Simulation summary

Task: estimate the r2SCAN meta-GGA result for an O atom (bonded to 1 In, 1 Ga and 2 Zn; 3.04 Å from the defect) at an O vacancy holding two H (charge +2; as one H on metal and a hydroxyl; the missing O was bonded to 2 In and 1 Ga; nearest metals Ga at 1.7 Å, In at 2.0 Å, In at 2.3 Å, In at 3.6 Å and Zn at 4.6 Å) in low-density a-InGaZnO<sub>4</sub> (ρ = 4.75 g/cm³) (remark: not checked against measurements; a learned potential made the glass; without the cell's charged background, about 0.2 eV higher per unit of positive charge; with the core hole its sign may differ).
Answer: initial-state O 1s binding-energy shift (relative to its element's mean in the defect-free film) 0.34 eV and initial-state O 1s binding-energy shift (relative to the same atom without the defect) 0.22 eV

Task: estimate the r2SCAN meta-GGA result for an O atom (bonded to 2 Ga and 1 Zn; 3.44 Å from the defect) at an O vacancy holding one H (charge -1; as H on metal; the missing O was bonded to 1 In and 2 Zn; nearest metals Zn at 1.8 Å, In at 2.1 Å, Zn at 2.8 Å, Zn at 2.8 Å and Zn at 3.0 Å) in non-crystalline In–Ga–Zn oxide with [In]:[Ga]:[Zn] = 1:3:6 (remark: not checked against measurements; a learned potential made the glass; it may ionize in a larger cell; metals trap two of the electrons, and in HSE06 such forms are almost never as stable as charge +1; without the cell's charged background, about 0.2 eV higher per unit of positive charge; with the core hole its sign may differ).
Answer: initial-state O 1s binding-energy shift (relative to its element's mean in the defect-free film) -0.02 eV and initial-state O 1s binding-energy shift (relative to the same atom without the defect) -0.19 eV

Q: What does r2SCAN meta-GGA give for an O atom (bonded to 1 In and 3 Zn; 3.11 Å from the defect) at an O vacancy holding one H (charge -1; as H on metal; the missing O was bonded to 1 In, 1 Ga and 2 Zn; nearest metals Zn at 2.0 Å, In at 2.1 Å, Zn at 2.3 Å, Ga at 2.4 Å and Zn at 2.9 Å) in amorphous In-Ga-Zn oxide (In:Ga:Zn = 5:1:6) (remark: not checked against measurements; a learned potential made the glass; it may ionize in a larger cell; metals trap two of the electrons, and in HSE06 such forms are almost never as stable as charge +1; without the cell's charged background, about 0.2 eV higher per unit of positive charge; with the core hole its sign may differ)?
A: The initial-state O 1s binding-energy shift (relative to its element's mean in the defect-free film) is 0.06 eV and the initial-state O 1s binding-energy shift (relative to the same atom without the defect) is 0.08 eV.

Q: What does r2SCAN meta-GGA give for an O atom (bonded to 1 In, 1 Ga and 1 Zn; 2.78 Å from the defect) at interstitial H (charge -1; as a hydroxyl; nearest metals Zn at 2.3 Å, Ga at 2.3 Å, Zn at 2.6 Å, Zn at 2.7 Å and In at 2.7 Å) in non-crystalline In–Ga–Zn oxide with [In]:[Ga]:[Zn] = 4:2:3 (remark: not checked against measurements; a learned potential made the glass; metals trap two of the electrons, and in HSE06 such forms are almost never as stable as charge +1; without the cell's charged background, about 0.2 eV higher per unit of positive charge; with the core hole its sign may differ)?
A: The initial-state O 1s binding-energy shift (relative to its element's mean in the defect-free film) is 0.09 eV and the initial-state O 1s binding-energy shift (relative to the same atom without the defect) is -0.34 eV.

Task: estimate the r2SCAN meta-GGA result for an O atom (bonded to 4 In; 2.94 Å from the defect) at an O vacancy holding one H (charge -1; as H on metal; the missing O was bonded to 3 In; nearest metals In at 2.1 Å, In at 2.2 Å, In at 2.4 Å, Ga at 2.9 Å and In at 3.5 Å) in non-crystalline In–Ga–Zn oxide with [In]:[Ga]:[Zn] = 10:1:1 (remark: not checked against measurements; a learned potential made the glass; it may ionize in a larger cell; metals trap two of the electrons, and in HSE06 such forms are almost never as stable as charge +1; includes a lasting rearrangement of the glass; without the cell's charged background, about 0.2 eV higher per unit of positive charge; with the core hole its sign may differ).
Answer: initial-state O 1s binding-energy shift (relative to its element's mean in the defect-free film) 0.05 eV and initial-state O 1s binding-energy shift (relative to the same atom without the defect) 0.10 eV

Q: What does r2SCAN meta-GGA give for an O atom (bonded to 3 In; 3.97 Å from the defect) at an O vacancy holding one H (charge -1; as H on metal; the missing O was bonded to 1 In, 1 Ga and 2 Zn; nearest metals In at 1.8 Å, Zn at 2.0 Å, Zn at 2.3 Å, Ga at 2.7 Å and Ga at 3.5 Å) in non-crystalline In–Ga–Zn oxide with [In]:[Ga]:[Zn] = 2:1:1 (remark: not checked against measurements; a learned potential made the glass; it may ionize in a larger cell; metals trap two of the electrons, and in HSE06 such forms are almost never as stable as charge +1; without the cell's charged background, about 0.2 eV higher per unit of positive charge; with the core hole its sign may differ)?
A: The initial-state O 1s binding-energy shift (relative to its element's mean in the defect-free film) is -0.30 eV and the initial-state O 1s binding-energy shift (relative to the same atom without the defect) is 0.04 eV.

Q: What does r2SCAN meta-GGA give for an O atom (bonded to 3 In and 1 Zn; 3.32 Å from the defect) at an O vacancy (charge +2; the missing O was bonded to 3 In and 1 Ga; nearest metals In at 2.2 Å, In at 2.3 Å, In at 2.4 Å, Ga at 2.4 Å and In at 3.1 Å) in non-crystalline In–Ga–Zn oxide with [In]:[Ga]:[Zn] = 4:1:1 (remark: not checked against measurements; a learned potential made the glass; without the cell's charged background, about 0.2 eV higher per unit of positive charge; with the core hole its sign may differ)?
A: The initial-state O 1s binding-energy shift (relative to its element's mean in the defect-free film) is 0.06 eV and the initial-state O 1s binding-energy shift (relative to the same atom without the defect) is 0.34 eV.

Task: estimate the r2SCAN meta-GGA result for an O atom (neighbours Ga at 1.84 Å (which has 4 O), Zn at 1.96 Å (4 O), In at 2.01 Å (5 O); 2.9 Å from the defect) at an O vacancy holding one H (charge +1; as H on metal; the missing O was bonded to 2 In and 2 Zn; nearest metals Zn at 1.7 Å, In at 2.5 Å, In at 2.7 Å, Zn at 2.8 Å and Ga at 3.1 Å) in non-crystalline In–Ga–Zn oxide with [In]:[Ga]:[Zn] = 5:1:3 (remark: not checked against measurements; a learned potential made the glass; includes a lasting rearrangement of the glass; without the cell's charged background, about 0.2 eV higher per unit of positive charge; with the core hole its sign may differ).
Answer: initial-state O 1s binding-energy shift (relative to its element's mean in the defect-free film) -0.26 eV and initial-state O 1s binding-energy shift (relative to the same atom without the defect) -0.52 eV

Task: estimate the r2SCAN meta-GGA result for an O atom (bonded to 2 In and 2 Ga; 3.65 Å from the defect) at an O vacancy holding two H (charge +2; as one H on metal and a hydroxyl; the missing O was bonded to 4 In; nearest metals In at 2.1 Å, In at 2.2 Å, In at 2.3 Å, In at 2.6 Å and In at 3.6 Å) in amorphous In-Ga oxide (In:Ga = 2:1) (remark: not checked against measurements; a learned potential made the glass; without the cell's charged background, about 0.2 eV higher per unit of positive charge; with the core hole its sign may differ).
Answer: initial-state O 1s binding-energy shift (relative to its element's mean in the defect-free film) 0.41 eV and initial-state O 1s binding-energy shift (relative to the same atom without the defect) 0.04 eV

Q: What does r2SCAN meta-GGA give for an O atom (bonded to 3 In and 1 Zn; 3.05 Å from the defect) at interstitial H (charge -1; as a hydroxyl; nearest metals Zn at 2.3 Å, Zn at 2.4 Å, Zn at 2.5 Å, In at 2.5 Å and Zn at 2.7 Å) in non-crystalline In–Ga–Zn oxide with [In]:[Ga]:[Zn] = 2:1:3 (remark: not checked against measurements; a learned potential made the glass; it may ionize in a larger cell; metals trap two of the electrons, and in HSE06 such forms are almost never as stable as charge +1; includes a lasting rearrangement of the glass; without the cell's charged background, about 0.2 eV higher per unit of positive charge; with the core hole its sign may differ)?
A: The initial-state O 1s binding-energy shift (relative to its element's mean in the defect-free film) is -0.32 eV and the initial-state O 1s binding-energy shift (relative to the same atom without the defect) is -0.12 eV.

Task: estimate the r2SCAN meta-GGA result for an O atom (bonded to 3 In and 1 Zn; 2.74 Å from the defect) at interstitial H (charge -1; as a hydroxyl; nearest metals Ga at 2.4 Å, Zn at 2.6 Å, In at 2.7 Å, Ga at 2.8 Å and In at 2.9 Å) in non-crystalline In–Ga–Zn oxide with [In]:[Ga]:[Zn] = 3:2:1 (remark: not checked against measurements; a learned potential made the glass; it may ionize in a larger cell; metals trap two of the electrons, and in HSE06 such forms are almost never as stable as charge +1; without the cell's charged background, about 0.2 eV higher per unit of positive charge; with the core hole its sign may differ).
Answer: initial-state O 1s binding-energy shift (relative to its element's mean in the defect-free film) 0.36 eV and initial-state O 1s binding-energy shift (relative to the same atom without the defect) 0.17 eV

Q: What does r2SCAN meta-GGA give for an O atom (of a hydroxyl; neighbours In at 2.12 Å (which has 5 O), In at 2.14 Å (5 O); H at 0.981 Å; 0.98 Å from the defect) at interstitial H (charge +1; as a hydroxyl; nearest metals In at 2.6 Å, In at 2.7 Å, In at 2.7 Å, Zn at 2.9 Å and Ga at 3.0 Å) in non-crystalline In–Ga–Zn oxide with [In]:[Ga]:[Zn] = 3:1:2 (remark: not checked against measurements; a learned potential made the glass; the structure isn't a minimum in HSE06; without the cell's charged background, about 0.2 eV higher per unit of positive charge; with the core hole its sign may differ)?
A: The initial-state O 1s binding-energy shift (relative to its element's mean in the defect-free film) is 0.70 eV and the initial-state O 1s binding-energy shift (relative to the same atom without the defect) is 0.69 eV.

Task: estimate the r2SCAN meta-GGA result for an O atom (bonded to 1 In and 2 Ga; 3.19 Å from the defect) at an O vacancy (charge +2; the missing O was bonded to 2 In and 2 Zn; nearest metals In at 2.4 Å, Zn at 2.7 Å, In at 2.8 Å, Zn at 3.2 Å and In at 3.6 Å) in non-crystalline In–Ga–Zn oxide with [In]:[Ga]:[Zn] = 2:1:2 (remark: not checked against measurements; a learned potential made the glass; includes a lasting rearrangement of the glass; without the cell's charged background, about 0.2 eV higher per unit of positive charge; with the core hole its sign may differ).
Answer: initial-state O 1s binding-energy shift (relative to its element's mean in the defect-free film) -0.02 eV and initial-state O 1s binding-energy shift (relative to the same atom without the defect) -0.03 eV